AgAlTe2 (I-42d)
functional: r2SCAN+rVV10, without spin-orbit coupling, averaged at 300 K, over all directions
average effective mass of holes: 0.57 m_0

AgAsS2 (R-3)
functional: r2SCAN, averaged at 300 K, over all directions
average effective mass of holes: 1.90 m_0

GeSiS4 (P21/c)
functional: r2SCAN, averaged at 300 K, over all directions
average effective mass of holes: 2.76 m_0

magnesium aluminium oxide spinel
functional: r2SCAN, averaged at 300 K, over all directions
average effective mass of holes: 3.73 m_0